First-principles data

Crystal & Symmetry & Theory & Remark & ΔHf [eV/atom] \\
\hline
scandium(III) telluride & R-3 & LDA & doubtful: it includes the strain energy of another functional's geometry & -1.22 \\